Calculated properties

InGaNAs (Pmm2, #25), neutral vacant Ga site, supercell of 32 atoms; PBEsol; density of states within about 0.4 eV of the Fermi energy 0.158 states/eV per atom
Ta2Si (I4/mcm, #140), substitutional Hf impurity at the Ta site, site fraction 1/16; r²SCAN; cell parameter a 6.185 angstrom; c-axis length 5.063 angstrom; average of the 15 shortest interatomic distances from the doping site 3.034 angstrom; per-atom volume change ΔV/V0 0.802 %